DFT results

Compound  Symmetry  Case  Functional  Remark  Result
Pt2GaSb  Pmn21  (100) surface, 7.6 Å film  DFT (PBE)  -  density of states within about 0.2 eV of the Fermi level 0.392 states/eV per atom
SnCuO2  P4mm  sheet, 4 layers  rev-vdW-DF2+U  doubtful  density of states within about 0.2 eV of the Fermi level 0.359 states/eV per atom
ZrTiSi₂  P2₁/m  (010) slab, 5.5 Å thick layer  DFT (PBE)  -  density of states within about 0.2 eV of the Fermi level 0.526 states/eV per atom
Nb  Im3̄m  -  PW91  -  density of states within about 0.2 eV of the Fermi level 1.478 states/eV per atom; mean Fermi velocity 5.730 10⁵ m/s
fluorite-type CoSi₂  -  (111) slab, 12.4 Å thick layer  DFT (PBE)  -  density of states within about 0.2 eV of the Fermi level 0.540 states/eV per atom
BaCu₂As₂  -  (101)-oriented slab, thickness ≈ 8 Å, indices referred to the ordered cell, Bi substituted for the outermost As  optB88-vdW  -  density of states within about 0.2 eV of the Fermi level 0.599 states/eV per atom
Ni₃S₂  R32  -  DFT (PBE)  -  density of states within about 0.2 eV of the Fermi level 0.390 states/eV per atom
RhNiAl₂  P4/mmm  -  DFT (PBEsol)  -  density of states within about 0.2 eV of the Fermi level 0.414 states/eV per atom; mean Fermi velocity 4.838 10⁵ m/s